Computed values

At the ωB97M-V//r²SCAN+rVV10 with a CCSD(T) cluster correction level, the etch step (*Si)2(*SiH)SiF + HF(g) → (*Si)2SiF2 + *SiH2 (HF breaking the Si-Si dimer bond) on mono-H-terminated Si(100)-(2×1) (one H bonded to each dimer atom) (1.18 nm² cell) (remark: not checked against measurements) shows a binding energy of the reactant on the surface before reaction (negative if bound) of -0.35 eV and a product energy with respect to the separated reactants of -1.57 eV.